| formula | space group | system | method | remark | result |
|---|---|---|---|---|---|
| hydroxylated α-Al2O3(1-102) with 4.1 terminal OH and 4.1 bridging OH per nm², with CO adsorbed | - | coverage 0.82 per nm², intact | r2SCAN+rVV10 | not checked against measurements | energy of adsorption, negative when adsorption is favorable -0.83 eV |
| sinoite (Si2N2O) | - | zinc interstitial, in the lowest form on its migration path | PBEsol | not checked against measurements | relaxation volume in charge state +2 with the Fermi level at the valence band maximum -17.6 Å^3; relaxation volume for q = +2, E_F at the CBM 3.2 Å^3 |
| Cu(Me-amd) adsorbed on Al/Cu-terminated η2-CuAl(001) (axes b < c < a) | - | Me-amd: N,N'-dimethylacetamidinate | RPBE//rev-vdW-DF2 | the same calculation in rev-vdW-DF2 missed its lab check | E_ad (negative = bound) -3.09 eV; formation energy w.r.t. Cu(s) + CH4(g) + NH3(g) + H2(g) 4.88 eV |
| BN | No. 216 | struck B lattice atom, bonded to 4 N, 184-atom cell at 0 K, kicked about 3° off [-1-1-1], 68° from pointing at a bonded neighbour, on a line that passes 0.2 Å from the N atom 4.7 Å ahead | r2SCAN molecular dynamics | not checked against measurements | excess energy of the relaxed damaged cell over the undamaged cell following a recoil of 61.6 eV 14.18 eV |